{"formula": "substrate-free (100) film of beta-Ga₂O₃ (C2/m) made up of 6 cationic layers", "case": "2×1 slab supercell, top and bottom each binding 2 NH₃ per 35 Å² cell, (hkl) in the 12.2 × 3.0 × 5.8 Å setting", "xc": "one-shot HSE06 on r2SCAN+rVV10 orbitals and geometries", "remark": "this method missed its lab check; some molecules are loosely bound and turn easily; sensitive to the arrangement of H; the k-mesh can miss a band edge", "E_vac − E_VBM(bulk) averaged over both surfaces [eV]": 6.04}
{"formula": "third intermediate in the aqueous cleavage of the Si-N bond of Si(NHSiH3)2F-NHSiH3 (a cluster model of silicon nitride) by NH2OH (by its O)", "case": "3 further explicit waters, etchant at 1 mol/L, associative path; at this point: adduct", "xc": "ωB97M-V/SMD//B3LYP-D4", "Wiberg index of the scissile Si–N bond to the leaving group": 0.43, "net atomic charge of the silicon centre from intrinsic atomic orbitals [e]": 1.78, "IAO charge q(N) of the leaving atom [e]": -0.94, "Si-O WBO (newly formed bond)": 0.64}
{"formula": "amorphous In-Ga-Zn-O (In:Ga:Zn = 1:1:2)", "case": "In atom (with a share of the trapped electrons; neighbours O at 2.19, 2.19, 2.19 and 2.37 Å; nearest metal In at 2.86 Å; 2.92 Å from the defect) at an O vacancy holding one H (charge -1; as H on metal; the missing O was bonded to 1 In and 2 Zn; nearest metals Zn at 1.9 Å, Zn at 2.3 Å, Zn at 2.9 Å, In at 2.9 Å and Zn at 3.3 Å)", "xc": "DFT (r2SCAN)", "remark": "a learned potential made the glass; it may ionize in a larger cell; metals trap two of the electrons, and in HSE06 such forms are almost never as stable as charge +1; includes a lasting rearrangement of the glass", "s-electron gain inside the atomic sphere vs. the same atom with no defect": 0.17}
{"formula": "InP", "sg": "F-43m", "case": "slip by 1/2[1-10] on (111), in the glide set", "xc": "DFT (r2SCAN)", "remark": "not checked against measurements", "unstable stacking energy, atoms relaxed only perpendicular to the fault plane [mJ/m²]": 3247, "normalised shear displacement at the peak of the γ-line, out-of-plane relaxation only": 0.5, "theoretical shear strength from the maximum slope of the γ-surface slip path, with relaxation only perpendicular to the slip plane [GPa]": 29.19}
{"formula": "amorphous In-Ga-Zn-O (In:Ga:Zn = 1:1:4)", "case": "O atom (bonded to 4 Zn; 2.96 Å from the defect) at interstitial H (charge +1; as a hydroxyl; nearest metals Zn at 2.5 Å, Zn at 2.5 Å, Zn at 2.6 Å, Zn at 2.7 Å and Ga at 3.2 Å)", "xc": "DFT (r2SCAN)", "remark": "such values missed their lab check; a learned potential made the glass; the sign means little, as η is near 1", "¹⁷O NMR quadrupolar coupling parameter C_Q [MHz]": 3.19, "EFG asymmetry parameter η": 0.99}
{"formula": "Cl substituting for one Rh atom at a depth of 1.8 Å in Rh(100)", "xc": "BEEF-vdW on rescaled rev-vdW-DF2 geometries", "remark": "the same calculation in rev-vdW-DF2 missed its lab check on pure metals; metastable, as the impurity lies over 1 eV lower away from the site", "formation energy of substitutional Cl on the Rh site relative to HCl(g) − 1/2 H₂(g) and Rh(s) [eV]": 3.63, "energy of the impurity at this site relative to the same kind of site 3.7 Å deep (negative means more stable here) [eV]": 0.16}
{"formula": "clean bixbyite-type Y₂O₃(111)", "case": "etch step HCl(g) → Cl (on 3 Y) + H (on 1 O) (HCl splitting its H-Cl bond, starting over Y and O), 1.94 nm² surface cell", "xc": "r2SCAN+rVV10", "remark": "not checked against measurements; no saddle was found", "activation barrier with respect to the path's initial configuration [eV]": 0.00}
{"formula": "cubic diamond (carbon)", "case": "substitutional gold dopant (Au_C), most stable configuration of each charge state", "xc": "hybrid DFT (HSE06)", "remark": "the spin is unsure", "(+1/0) charge transition level above the VBM at -1.5% hydrostatic volume change [eV]": 1.719, "(+1/0) charge transition level above the VBM at +1.5% hydrostatic volume change [eV]": 1.672, "(+1/0) transition level above the valence band maximum under -2% biaxial (001) in-plane strain, for the lowest-energy orientation [eV]": 1.684, "(+1/0) transition level above the valence band maximum under +2% biaxial (001) in-plane strain, for the lowest-energy orientation [eV]": 1.542, "(+1/0) charge transition level above the VBM at -1% strain under uniaxial stress along [110], most favorable defect orientation [eV]": 1.725, "(+1/0) charge transition level above the VBM at +1% strain under uniaxial stress along [110], most favorable defect orientation [eV]": 1.667}
{"formula": "gas-phase reaction BCl2(NEt2) → BCl(NEt2) + Cl", "xc": "a collision-limit estimate on ωB97M(2)//PBE0-D3(BJ)", "remark": "not checked against measurements", "log₁₀ of the upper-bound high-pressure-limit rate coefficient in s⁻¹ at 200 °C": -38.1, "log₁₀ of the upper-bound high-pressure-limit rate coefficient in s⁻¹ at 300 °C": -28.4, "log₁₀ of the upper-bound high-pressure-limit rate coefficient in s⁻¹ at 400 °C": -21.5}
{"formula": "antipolar o-ZrO₂ (Pbca) with 3.12% Mg cation substitution compensated by 1.56% vacancies on the O sublattice", "case": "Zr₃₁MgO₆₃ SQS supercell, one configuration, matched to the polar phase's (001) plane at 0% biaxial strain, own lowest-energy orientation", "xc": "DFT (r2SCAN)", "remark": "not checked against measurements", "shortest edge length of the pseudo-cubic unit cell [Å]": 5.050, "intermediate edge length of the pseudocubic cell [Å]": 5.070, "longest edge of the pseudocubic cell [Å]": 5.277}
{"formula": "O at an interstitial site in amorphous In-Ga-Zn oxide (In:Ga:Zn = 1:4:1 at. ratio)", "case": "at a site where it rests at charge 0 as a peroxide ion, with O bonded to Ga at 1.91 Å, Zn at 1.94 Å, and O bonded to Ga at 1.86 Å, In at 2.26 Å", "xc": "DFT (r2SCAN)", "remark": "a learned potential made the glass; not checked against measurements, and a related check on crystals missed; the RPA puts such levels lower in energy; one site in one model; includes a lasting rearrangement of the glass", "(-2/0) thermodynamic transition level below the conduction band edge [eV]": 1.08}
{"formula": "gas-phase InCl₃ + SiH₃ → InCl₂ + SiH₃Cl abstraction transition state", "case": "reaction path with 2S+1 = 2", "xc": "ωB97X-D3(BJ)", "bond-breaking In···Cl distance [Å]": 2.54, "Mayer bond order of the breaking In–Cl bond": 0.47, "forming Si–Cl bond length [Å]": 2.37, "MBO(Si···Cl) for the bond being formed": 0.66}
{"formula": "surface step Ru(CO)₃(ads) → Ru(CO)₂(ads) + CO(ads) on CsCl-structured RuSi(110) with mixed Ru/Si termination", "xc": "rev-vdW-DF2", "stretched Ru-C bond length in the TS geometry (bond breaking) [Å]": 2.52, "magnitude of the imaginary frequency at the transition state in the rigid-slab approximation [cm⁻¹]": 37, "q_ads(TS), net Bader charge [e]": -0.50, "zero-point vibrational energy correction to the forward reaction barrier [eV]": 0.01}
{"formula": "tetragonal (P42/nmc) ZrO2 with La on 6.25% of the cation sites and Nb on 6.25% of the cation sites", "case": "clamped to the polar phase's (001) plane at 0% biaxial strain, in its own lowest orientation, one quasi-random Zr28La2Nb2O64 cell", "xc": "DFT (PBEsol)", "remark": "not checked against measurements", "average ion-clamped dielectric constant ε∞": 5.58}
{"formula": "reaction Mo((CH3)3CN)2(N(CH3)2)2* → Mo((CH3)3CN)2(CH3NCH2)(N(CH3)2)* + H* on Mo(110) precovered with 9.1 NH per nm²", "case": "surface cell area 1.75 nm²", "xc": "RPBE//rev-vdW-DF2", "remark": "the layer rearranges into a higher form than its reference, and a lower one may exist; it binds differently on the clean surface", "ETS(covered) − ETS(clean), both relative to the gas phase [eV]": 4.94}
{"formula": "rhodium aluminide (RhAl)", "sg": "#221", "xc": "PBEsol + non-self-consistent spin-orbit coupling on rescaled r2SCAN geometries", "remark": "not checked against measurements", "ballistic conductance per cross-sectional area of the bulk crystal for [11̄0] transport at 300 K [×10¹⁵ S/m²]": 0.422}
{"formula": "a-InGaZnO₄", "case": "Ga atom (bonded to 4 O; 3.56 Å from the defect) at an O vacancy holding one H (charge -1; as H on metal; the missing O was bonded to 3 In and 1 Ga; nearest metals In at 2.1 Å, In at 2.3 Å, Ga at 2.4 Å, In at 2.6 Å and Ga at 3.7 Å)", "xc": "LAK on r2SCAN geometries", "remark": "such values missed their lab check; a learned potential made the glass; metals trap two of the electrons, and in HSE06 such forms are almost never as stable as charge +1", "C_Q(⁷¹Ga) [MHz]": 11.7}
{"formula": "PCl₃ adsorbed on α-quartz SiO₂(0001) with 9.7 × 10¹⁴ geminal silanols per cm²", "case": "molecularly adsorbed at 0.70 per nm²", "xc": "r2SCAN+rVV10", "E_def(surface) [eV]": 0.01, "deformation energy of the adsorbate [eV]": 0.00, "ΔE_int of the deformed adsorbate and slab [eV]": -0.37, "adsorption energy contribution from nonlocal vdW correlation [eV]": -0.22, "change in zero-point vibrational energy on adsorption [eV]": 0.01, "top harmonic vibrational wavenumber of the adsorbate [cm⁻¹]": 499}
{"formula": "CH₃CH₂OH(a) → CH₂CH₂OH(a) + H(a) on the Cu(111) facet", "xc": "optB88-vdW//rev-vdW-DF2", "remark": "not checked against measurements", "ΔE of reaction with adsorbates at infinite separation [eV]": 0.84}
{"formula": "amorphous In-Ga-Zn-O (In:Ga:Zn = 1:3:6)", "case": "O atom (bonded to 1 Ga and 2 Zn at 1.80 to 1.90 Å), pristine structure from quench run 3", "xc": "LAK on r2SCAN geometries", "remark": "such values missed their lab check; a learned potential made the glass", "¹⁷O NMR quadrupolar coupling parameter C_Q [MHz]": 3.68}
{"formula": "RuAl(110) (clean surface)", "case": "surface Al atom (bonded to 6 Ru and 3 Al, and to C and Co of the adsorbate; 0.1 Å below the adsorbate-free surface's top heavy atom) beside intact adsorbed dicobalt hexacarbonyl tert-butylacetylene, at a coverage of 1.00/nm²", "xc": "r2SCAN+rVV10", "remark": "at best metastable, as a reacted form is lower", "minimum Al–Ru bond length [Å]": 2.50, "max. Al-Ru bond distance [Å]": 2.72, "shortest Al–Al bond length [Å]": 2.89, "d_max(Al–Al) [Å]": 3.01, "d(Al–C_ads) [Å]": 2.22, "d(Al–Co_ads) [Å]": 2.59}
{"formula": "ZrO₂ (T phase, P42/nmc symmetry)", "case": "in-plane lattice fixed to the polar phase's (001) plane at +2% biaxial strain, most stable orientation of this phase", "xc": "DFT-LDA", "remark": "the same calculation in r2SCAN+rVV10 missed its lab check; the tetragonal cell is distorted, and is tetragonal only on average", "average clamped static dielectric constant": 18.2, "static εzz at fixed strain, z along the film normal and the fourfold axis normal to z": 19.7, "lowest principal low-frequency permittivity at constant strain, electronic plus ionic": 14.8, "median principal value of the static relative permittivity tensor, constant strain": 19.5, "highest principal static k value at fixed strain": 20.2}
{"formula": "ordered Hf₀.₅Zr₀.₅O₂", "sg": "#7", "case": "tantalum atom occupying a hafnium lattice site (Ta_Hf), polar orthorhombic phase, Hf and Zr in alternate (001) planes, charge +1, atom: O with 1 Ta at 1.93 Å, 1 Hf at 2.22 Å and 1 Zr at 2.27 Å, 1.9 Å from the defect", "xc": "HSE06 ΔSCF on r2SCAN geometries", "remark": "such values missed their lab check", "O 1s binding energy shift with respect to the corresponding site in the pristine bulk [eV]": 0.59, "O 1s XPS chemical shift vs. the mean of all oxygen sites in the defect-free crystal [eV]": 0.35}
{"formula": "gas-phase dissociative electron attachment e⁻ + AsH2(OiPr) → AsH(OiPr) + H⁻", "xc": "PBE0-D3(BJ)//ωB97X-D3(BJ)", "remark": "not checked against measurements", "thermochemical threshold at 0 K [eV]": 2.24}